First-principles data

At the r2SCAN level, Mg2Hg4Te3Se3 (P1) shows a heat of formation of -0.54 eV atom⁻¹.
According to r2SCAN+SOC, Ag$_{2}$AuSc (P4mm) has a heat of formation of -0.39 eV atom⁻¹.
At the r2SCAN level, Ti3IrAgIn3 (P-6) shows a heat of formation of -0.38 eV atom⁻¹.
According to mBEEF, MgHg$_{4}$Se$_{4}$Te (Imm2) has a heat of formation of -0.40 eV atom⁻¹.
At the AM05 level, AuScTe$_{2}$ (R3m) (remark: doubtful: it includes the strain energy of another functional's geometry) shows a heat of formation of -0.71 eV atom⁻¹.
According to PBEsol, Ca2Sb2O7 (C2/m) has a heat of formation of -2.05 eV atom⁻¹.
At the HSE06 level, GaBAsSb (I212121) shows a heat of formation of 0.01 eV atom⁻¹.
According to r2SCAN+rVV10, NbMo$_{2}$HfN$_{4}$ (Pmm2) (remark: doubtful: it includes the strain energy of another functional's geometry) has a heat of formation of -1.08 eV atom⁻¹.
According to r2SCAN, RuV$_{5}$Ge$_{2}$ (P$\bar{4}$m2) has a heat of formation of -0.48 eV atom⁻¹.
At the BLYP level, AlY$_{3}$N$_{4}$ (R3m) shows a heat of formation of -1.42 eV atom⁻¹.
According to BEEF-vdW, CuAuZnSiSe4 (I-4) has a heat of formation of -0.31 eV atom⁻¹.
According to PBEsol, NbZrSi$_{2}$O$_{7}$ (C2) (remark: doubtful: a missing or small moment may come from starting with too little spin, or none) has a heat of formation of -2.69 eV atom⁻¹.
According to PET-OMAD-S (machine-learned potential), Al$_{2}$PdPt$_{3}$Y$_{2}$ (P3m1) has a heat of formation of -1.11 eV atom⁻¹.
At the vdW-DF-cx level, Pt$_{2}$SrBaGe$_{6}$ (Amm2) (remark: doubtful: it includes the strain energy of another functional's geometry) shows a heat of formation of -0.69 eV atom⁻¹.
According to SevenNet-0 (machine-learned potential), Y3Zn2In (P4/mmm) has a heat of formation of -0.43 eV atom⁻¹.
At the PET-OMAD-S (machine-learned potential) level, AlSiP (R3m) shows a heat of formation of -0.33 eV atom⁻¹.
According to HSE06, PbSn$_{3}$Si$_{2}$ (Imm2) has a heat of formation of 0.22 eV atom⁻¹.
According to PBEsol, AgAu$_{2}$Mg$_{3}$ (P4/mmm) has a heat of formation of -0.49 eV atom⁻¹.
According to PET-OMAD-S (machine-learned potential), W$_{2}$ZrHfGe$_{2}$ (I4mm) has a heat of formation of -0.48 eV atom⁻¹.
At the PET-OMat-S (machine-learned potential) level, GaAl2Bi3 (Pmn21) shows a heat of formation of 0.09 eV atom⁻¹.
At the OFR2 level, Al$_{2}$GaIn$_{2}$As$_{5}$ (I$\bar{4}$m2) shows a heat of formation of -0.41 eV atom⁻¹.
At the PBEsol level, GaIn$_{3}$As$_{2}$Sb$_{2}$ (Cm) shows a heat of formation of -0.14 eV atom⁻¹.
At the WC level, LuCo2B2 (Fddd) (remark: doubtful: it includes the strain energy of another functional's geometry) shows a heat of formation of -0.55 eV atom⁻¹.
At the PET-OMat-S (machine-learned potential) level, Hg$_{7}$S$_{4}$Te$_{3}$ (R3m) shows a heat of formation of -0.10 eV atom⁻¹.
According to r2SCAN, Al$_{2}$Ti$_{3}$ (R$\bar{3}$m) has a heat of formation of -0.37 eV atom⁻¹.
According to SevenNet-0+D3(BJ) (machine-learned potential), InRbSbH (P3m1) has a heat of formation of -0.29 eV atom⁻¹.
According to PET-OMat-S (machine-learned potential), Nb$_{4}$SiCN$_{2}$ (Pmm2) has a heat of formation of -0.44 eV atom⁻¹.
At the HSE06 level, Th$_{2}$NAsO (P3m1) (remark: doubtful: it includes the strain energy of another functional's geometry) shows a heat of formation of -2.43 eV atom⁻¹.
According to MACE-MPA-0 (machine-learned potential), CoCuTi2 (Imm2) has a heat of formation of -0.14 eV atom⁻¹.
At the PBEsol level, Rb$_{3}$KBrCl$_{3}$F$_{4}$ (Amm2) shows a heat of formation of -1.87 eV atom⁻¹.
At the PBEsol level, In$_{5}$As$_{3}$Sb$_{2}$ (I$\bar{4}$m2) shows a heat of formation of -0.13 eV atom⁻¹.
According to PBEsol, BeMg$_{3}$Se$_{4}$ (P$\bar{4}$3m) has a heat of formation of -1.07 eV atom⁻¹.